Calculated properties

a free-standing (011) film of 8 cation layers cut from polar orthorhombic (Pca21) ZrO2 (polar axis c, with 1 H2O taken up on each face and 1 × (H⁺ taken off on the positive face and H⁺ added on the negative face) per 38 Å² cell) was studied in r2SCAN+rVV10 (remark: not checked against measurements), where its percentage change from bulk in the separation of cation layers 7 and 8 (labelled from the positively polarised face) equals -7.5 %.
Within r2SCAN+rVV10, a free-standing (001) slab of polar orthorhombic (Pca21) HfO$_{2}$ with 12 cation layers (polar c axis, 1 O²⁻ moved from the negative face to the positive face per 1×2 surface supercell of 52 Å²) (remark: not checked against measurements) is found to have a percentage change from bulk in the separation of cation layers 7 and 8 (labelled from the positively polarised face) of 0.0 %, a percentage change from bulk in the separation of cation layers 8 and 9 (labelled from the positively polarised face) of -0.1 %, a percentage change from bulk in the separation of cation layers 9 and 10 (labelled from the positively polarised face) of 0.0 %, a percentage change from bulk in the separation of cation layers 10 and 11 (labelled from the positively polarised face) of 0.5 % and a percentage change from bulk in the separation of cation layers 11 and 12 (labelled from the positively polarised face) of 7.2 %.